Simulation summary

At the DFT (r2SCAN) level, Hg4TeS3 [Pmn21, no. 31] shows a formation energy from the elements of -0.19 eV/atom.